Computed values

compound  system  functional  remark  result
slab model of the orthorhombic Pbcn HfO<sub>2</sub> (101) surface (free-standing, 8 cation layers)  indexed on a 4.9 × 5.7 × 5.2 Å cell, with 2 H2O taken up on each face per 41 Å² cell  one-shot HSE06 on r2SCAN+rVV10 orbitals and geometries  not checked against measurements  energy relative to the bulk monoclinic (P21/c) phase and free H2O at 0 K 175.0 meV per cation; energy of the crystal that it was cut from relative to the bulk monoclinic (P21/c) phase 65.4 meV per cation
a free-standing (110) film of 4 cation layers cut from non-polar orthorhombic (Pbcn) Hf0.5Zr0.5O2  indexed on a 5.0 × 5.7 × 5.2 Å cell, Hf and Zr in alternate planes, with 3 H2O taken up on each face per 39 Å² cell  r2SCAN on r2SCAN+rVV10 geometries  not checked against measurements; it may have no barrier to the lower form; only metastable  energy relative to the bulk monoclinic (P21/c) phase and free H2O at 0 K 15.0 meV per cation